Simulation summary

RhNi2FeN (P4/mmm, No. 123) by DFT (r2SCAN) → density of electronic states at εF 0.78 per eV per atom
HfTiZn2In (Amm2) by DFT (r2SCAN) → CIE 1976 lightness 77, a* value 1, CIELAB b* 4, CIE 1976 a,b chroma 4